First-principles data

CsSH (I4/m)
functional: r2SCAN+rVV10
root-mean-square displacement of Cs along one axis at 298 K: 0.155 Å
root-mean-square displacement of H along one axis at 298 K: 0.212 Å
root-mean-square displacement of S along one axis at 298 K: 0.153 Å